H-terminated Si(111), reaction Si2H6(g) + H* → Si2H5* + H2(g) (exchange with a surface group; the molecule's Si atom gives one of its own H atoms to the leaving group, and takes the surface's) at a surface Si atom, 1.15 nm² cell; transition-state theory on HSE06-D3(BJ)//r²SCAN+rVV10 with a CCSD(T) cluster correction (remark: not checked against measurements); log10 of the barrier-crossing rate in s⁻¹ per vacant site from the gas phase at 400 °C and 1 Torr: -10.8; log10 of the barrier-crossing rate in s⁻¹ per vacant site from the gas phase at 600 °C and 1 Torr: -7.2; log10 of the barrier-crossing rate in s⁻¹ per vacant site from the gas phase at 800 °C and 1 Torr: -4.9; log10 of the barrier-crossing rate in s⁻¹ per vacant site from the gas phase at 1000 °C and 1 Torr: -3.3; log10(k/s⁻¹) from the adsorbed state at 400 °C: -3.2; log10(k/s⁻¹) from the adsorbed state at 600 °C: 0.7
low-quartz SiO$_2$ (0001) surface covered with geminal silanols at 9.7 OH groups per nm², etch step (*O)Si(OH)3 + H3PO4(g) → *OH + Si(OH)3(OPO(OH)2)(g) (H3PO4 breaking the last Si-O back bond; once the site has reacted with 1 H2O), 1.44 nm² cell; transition-state theory on HSE06-D3(BJ)//r²SCAN+rVV10 (remark: r2SCAN+rVV10 missed its lab check on barriers; a barrierless path may exist; a higher saddle may lie on the way; the products lie above the transition state); log₁₀ of the barrier-crossing rate (s⁻¹ per free site) from the gas phase at 250 °C and 1 Torr: -6.0; log₁₀ of the barrier-crossing rate (s⁻¹ per free site) from the gas phase at 600 °C and 1 Torr: -4.5; log10(k/s⁻¹) for barrier crossing from the adsorbed state at 25 °C: -14.7; log10(k/s⁻¹) for barrier crossing from the adsorbed state at 250 °C: -3.9; log10(k/s⁻¹) for barrier crossing from the adsorbed state at 600 °C: 1.9